## hcp Ru(0001)/45.6 O atoms per nm²/hcp Ru(0001) junction, from bottom to top, no twist between close-packed directions
DFT (r2SCAN) results
remark: an idealized interface; a lower structure may exist
net Bader charge per area of the O: -43.0 e/nm²